Simulation summary

[r2SCAN+rVV10] GeO2 glass, one HF molecule, lowest-energy site in one cell, centered 2.44 Å from the nearest atom of the pristine glass, shortest contact H–O 1.61 Å (remark: not checked against measurements; a learned potential made the glass): incorporation energy E_inc (free-gas reference, negative means bound) = -0.66 eV, change in zero-point energy on dissolution = 0.08 eV
[r2SCAN meta-GGA] Ti3SiC2 (P6_3/mmc, hexagonal), Au diffusion via vacancies, replacing silicon, with a silicon-site vacancy as its partner (remark: not checked against measurements): vacancy–solute binding energy, positive for attraction = -0.02 eV